First-principles data

K2NiPd2O6 (space group C2/m) by r²SCAN+U -> electron effective mass at 17° from [10−1] 1.4 mₑ, electron effective mass along [010] 2.1 mₑ, electron effective mass at 7° from [101] 7.9 mₑ